When Al3 As2 Ga1 N2 in Cmm2, No. 35 is calculated with rSCAN, the cell volume per atom is 15.8 Å3/atom.